Q: What does GGA-PBE give for Na4I3Br (Cmcm)?
A: The volume is 35 Å³/atom.

Q: What does r2SCAN+rVV10 give for CsSbO2 (C2/c)?
A: The volume is 23 Å³/atom.

Q: What does GGA-PBE give for CsK2As (P4/mmm)?
A: The volume is 77 Å³/atom.

Task: estimate the r2SCAN+rVV10 result for BiHgO2I (Cmcm).
Answer: volume 21 Å³/atom